First-principles data

- Sc₂F₃Br₃ (R3): PBE+D3(BJ) volume per atom 23.1 Å³/atom
- intermetallic SrTl (Pm3̄m): GGA-PBEsol a 4.024 Å, theoretical density 7.441 g/cm³, mean nearest-neighbour (NN) spacing 3.485 Å, shortest Tl–X distance (X in the first shell) 3.485 Å, maximum distance from Tl to its first-shell neighbors 3.485 Å [lab value: a = 4.024 Å (CsCl type)]